Computed values

At the RPBE ΔSCF on r2SCAN+rVV10 geometries level, a surface Co atom (bonded to 9 Co, and to C of the adsorbate; 0.2 Å above the adsorbate-free surface's top heavy atom; one of 2 alike) beside reacted W(CO)6 (split into C5O5W (on Co) and CO (on Co)) on uncovered (0001) face of cobalt (coverage 1.19 per nm²) (remark: its lab check passed, but had no case like this; other products may be lower; about the mean of a spin-split line) shows a Co 2p3/2 binding energy shift relative to the substrate peak of -0.20 eV. According to PBEsol ΔSCF on r2SCAN+rVV10 geometries, a surface Co atom (bonded to 7 Si, and to N of the adsorbate; 0.5 Å below the adsorbate-free surface's top heavy atom) beside intact adsorbed NH2 on CoSi₂(111) (bare, Si-Co-Si termination) (coverage 0.91 per nm²) (remark: its lab check passed, but had no case like this) has a Co 2p3/2 binding energy shift relative to the substrate peak of -0.18 eV.